crystal	case	theory	remark	result
extra O atom at an interstitial site near the amorphous HfO2/amorphous SiO2 interface	1.8 Å into the amorphous HfO2 from interface 2, bonded to 4 Hf at charge +2, bonded to 2 Hf + 1 Si at charge -2	hybrid DFT (HSE06)	one site in one model; a metastable level; includes a wider rearrangement of the stack; the defect moves or rebonds away from this site; not converged with the cell's size; this method missed its lab check	ε(+2/+1) − E_VBM, a-HfO2 1.67 eV; trap depth below the conduction band of amorphous HfO2, +2/+1 transition 3.89 eV; ε(+2/+1) − E_VBM, a-SiO2 2.16 eV; trap depth below the conduction band of amorphous SiO2, +2/+1 transition 5.31 eV; ε(+1/0) − E_VBM, a-HfO2 0.96 eV; trap depth below the conduction band of amorphous HfO2, +1/0 transition 4.60 eV
extra H atom at an interstitial site near the amorphous HfO2/amorphous Al2O3 interface	site in a-HfO2 at 2.3 Å from interface no. 2, bound to 1 O in the +1 state and to 2 Hf in the -1 state	DFT (r2SCAN)	one site in one model; its depth differs with its charge; the same calculation in HSE06 missed its lab check	ε(+1/-1) − E_VBM, a-HfO2 2.95 eV